Calculated properties

compound, space group, system, method, result
thortveitite-type indium disilicate, -, "ε = +2% along [001], all other strain components zero", HSE06, mean distance to the nearest neighbour 1.721 Å; shortest distance from O to its first shell of neighbours 1.615 Å; longest distance from O to its first shell of neighbours 1.640 Å
Cr5 Ti1, "C2/m, No. 12", in the TiV5 lattice, r2SCAN, mean distance to the nearest neighbour 2.558 Å; mean distance from the Cr site to its first shell of neighbours 2.709 Å
Al1 Ga2 N4 Sc1, "P-42m, No. 111", "(100) biaxial strain, ε_∥ = -2.4%, ε_⊥ = 0", r2SCAN, mean distance to the nearest neighbour 1.912 Å; shortest distance from Al to its first shell of neighbours 1.875 Å; longest distance from Al to its first shell of neighbours 1.875 Å
As1 Rb1 Zn1, "P-6m2, No. 187", in the KZnAs lattice, HSE06, mean distance to the nearest neighbour 2.819 Å; mean distance from the Rb site to its 12 nearest neighbours 3.576 Å
Mg3 Ni1 O4, "Pm-3m, No. 221", "ε = +3% along [110], all other strain components zero", HSE06, mean distance to the nearest neighbour 2.095 Å; shortest distance from Mg to its first shell of neighbours 2.095 Å; longest distance from Mg to its first shell of neighbours 2.127 Å
Pd1 Si2, "I4/mcm, No. 140", in the CoSi2 lattice, r2SCAN, mean distance to the nearest neighbour 2.275 Å; mean distance from the Pd site to its 10 nearest neighbours 2.407 Å
cubic Laves phase TiCr2, -, "ε = +1% along [111], all other strain components zero", r2SCAN, mean distance to the nearest neighbour 2.554 Å; shortest distance from Cr to its first shell of neighbours 2.412 Å; longest distance from Cr to its first shell of neighbours 2.428 Å
Rb2HgO2, I4/mmm, "-3% biaxial strain in the (110) plane, other dimensions held", PBEsol, mean distance to the nearest neighbour 2.237 Å; shortest distance from Rb to its first shell of neighbours 2.644 Å; longest distance from Rb to its first shell of neighbours 2.929 Å